a ferroelectric o-phase (Pca21) Hf0.5Zr0.5O2 (001) layer between two grounded Mo (110) contacts (8 cation planes thick, ordered alloy, bcc Mo strained to fit the film, abrupt single-domain model, polarization counted from cubic fluorite, polarized from bottom to top, with one added H atom between cation planes 2 and 3 from the bottom, one per 79 Å², neutral cell, planes counted from the interface that the polarization points away from) was studied in r²SCAN+rVV10 (remark: not checked against measurements), where its band shift due to the defect at cation plane 7, relative to E_F equals -0.05 eV and its band shift due to the defect at cation plane 8, relative to E_F equals -0.01 eV.